Calculated properties

Q: What does r²SCAN give for Pb8SeS3Te4 in I4/mmm?
A: The directional harmonic mean hole mass ⟨1/mh*⟩⁻¹ is 0.104 m0.

Task: estimate the GGA-PBEsol result for the Cd_Zn^0 defect (site 2 of 2) in Cd5Zn2SSe6 in R3m (supercell size: 42 atoms, reference: pure elements).
Answer: E_f 0.05 eV

Q: What does DFT-LDA give for a neutral H interstitial in NaFeAs in P4/nmm (24-atom cell)?
A: The D(E) averaged from about 0.4 eV below to about 0.4 eV above EF is 0.496 states/eV per atom.

Q: What does GGA-PBEsol give for the As_Si defect in ordered MnSi0.75Ge0.25 in R3 (with 8.33% arsenic)?
A: The D(E) averaged from about 0.4 eV below to about 0.4 eV above EF is 0.789 states/eV per atom, the cell spin magnetic moment is 14.68 μB and the largest local spin magnetic moment μ_spin is 1.121 μB.

Q: What does GGA-PBE give for a neutral Li vacancy in LiInSnO4 in Pmc21 (28-atom cell)?
A: The cell spin magnetic moment is 1 μB and the largest local spin magnetic moment μ_spin is 0.466 μB.

Q: What does r2SCAN+rVV10 give for P substituting for S (site 5 of 5) in Sn4S7Se in Pm (7.14% P)?
A: The cell spin magnetic moment is 1 μB and the largest local spin magnetic moment μ_spin is 0.242 μB.

Task: estimate the PBE0@PBE result for a two-dimensional structure of In2GaSe2S.
Answer: calculated energy gap 2.90 eV

Q: What does GGA-PBE give for the C_i^0 defect in TaMo3N4 in P-3m1 (periodic cell with 32 atoms)?
A: The D(E) averaged from about 0.4 eV below to about 0.4 eV above EF is 0.379 states/eV per atom.

Task: estimate the GGA-PBEsol result for the (001) facet of CuTaS3 in Pnma (5.8 Å thick).
Answer: mean nearest-neighbour distance 2.254 Å, film thickness (nucleus to nucleus) 3.788 Å and shortest interatomic contact 2.241 Å

Task: estimate the WC result for the (001) facet of cubic V4GaS8 (9.6 Å thick).
Answer: work function 5.26 eV

Q: What does r²SCAN give for the V_As^0 defect (next to 6 Ir and 3 Sc) in ScIrAs in P31m (supercell size: 27 atoms, reference: pure elements) (remark: doubtful: it includes the strain energy of another functional's geometry)?
A: The E_f is 0.20 eV.

Task: estimate the GGA-PBEsol result for the V_Hf^0 defect (site 2 of 2) in ordered Hf0.75Zr0.25O2 in P-4m2 (periodic cell with 48 atoms).
Answer: cell spin magnetic moment 4 μB and largest local spin magnetic moment μ_spin 0.574 μB

Task: estimate the GGA-PBE result for BaPd2As2 in P4/mmm (remark: doubtful).
Answer: D(E) averaged from about 0.4 eV below to about 0.4 eV above EF 0.435 states/eV per atom

Task: estimate the GGA-PBE result for the (010) facet of ordered NiGe0.5Si0.5 in Pmc2_1 (17.2 Å thick).
Answer: work function 4.35 eV

Experiment gives bulk Ga2O3 (β, C2/m) an optical gap of 4.7 eV (single crystal, (100) face, UV transmission).
Q: What does DFT-LDA give for the (100) surface of beta-Ga2O3 in C2/m (17.9 Å film)?
A: The calculated energy gap is 2.07 eV.

Task: estimate the RPBE result for the As_Se defect in MgZn2S2Se in P3m1 (ε_biaxial = +1.5%, strain plane (0001) in the ordered-cell basis, doping level 1/4).
Answer: energy of substitution 2.02 eV

Q: What does rVV10 give for AlBN2 in Amm2?
A: The mean Al–neighbor distance (3 nearest neighbors) is 1.789 Å.

Task: estimate the r²SCAN result for the (010) facet of ordered Ta0.5Nb0.5Al3 in C2/m (5.8 Å thick).
Answer: calculated energy gap 0.00 eV

Task: estimate the DFT-LDA result for the (0001) surface of β-Ge3N4 in P63/m (7.7 Å film).
Answer: surface energy γ 2.40 J/m^2

Task: estimate the GGA-PBEsol result for the Ga_W defect in a sheet of ordered W0.5Mo0.5S2 (with 16.7% gallium).
Answer: thickness d from the bottommost to the topmost atom 3.138 Å, average distance from the impurity site to the 6 nearest atoms 2.465 Å and relative variation of the area per atom 1.845 %

Q: What does DFT-LDA give for Al2GaP2As in P3m1?
A: The calculated energy gap is 1.16 eV.

Q: What does GGA-PBE give for PtNi5 in Pmmm?
A: The D(E) averaged from about 0.2 eV below to about 0.2 eV above EF is 1.637 states/eV per atom, the spin polarization P close to the Fermi level is -75.34 % and the largest local spin magnetic moment μ_spin is 0.689 μB.

Task: estimate the r²SCAN result for MgCu2ZrC2 in P4/mmm.
Answer: D(E) averaged from about 0.4 eV below to about 0.4 eV above EF 0.455 states/eV per atom

In experiments on SnS2 (P-3m1), the ionisation energy is 6.54 eV.
Q: What does HSE06@PBE give for a two-dimensional structure of 4H-SnS2 in P6_3mc (3-layer slab)?
A: The ionization potential (IP) is 7.25 eV.